According to HSE06, as a correction to r2SCAN+rVV10, the (112) surface of YBiO4 in I41/a (atoms: as cut) has a HSE06 ionisation potential (IP) of 9.11 eV and an electron affinity χ calculated with HSE06 of 6.35 eV. At the DFT-r2SCAN level, NaLi₃WO₅ in #2 shows a calculated bandgap energy of 3.95 eV. According to DFT-r2SCAN, the (010) surface of Ti3Re2AgCd in Cmmm has a surface energy per unit area of 1.08 J/m^2. At the DFT-r2SCAN level, double perovskite Cs2NaScCl6 in Fm-3m shows a formation energy from the elements of -2.41 eV per atom. According to DFT-r2SCAN, Fe₂Sn₂Si in #67 has a volume of 17.3 Å³ per atom. According to r2SCAN+U, wolframite-type MgWO₄ in #13 has a formation energy from the elements of -2.60 eV per atom. Experimentally, it has a formation enthalpy of -1518 kJ/mol, or -2.622 eV/atom. According to HSEsol, Ag2AlBO4 in I-4 has a calculated bandgap energy of 2.41 eV. According to r2SCAN+rVV10, Na₂Si₂₅C₂₄H₁₅I in #1 has a STH level depth of 1.81 eV and a hole self-trapping energy of 0.92 eV. According to DFT-r2SCAN, Fe₁₃Pt₃(011) in #38 has a surface energy per unit area of 2.28 J/m^2. According to DFT-HSE06, NaTlV₂O₄(PO₄)₂ in #2 has a magnetic moment of 0.00 μ_B/atom. At the DFT-HSE06 level, melilite-type Ba₂MgGe₂O₇ shows a magnetic moment of 0.00 μ_B/atom. According to r2SCANh, LiMg₅Nb₅O₁₇(SO₄) in #9 has a calculated bandgap energy of 5.20 eV.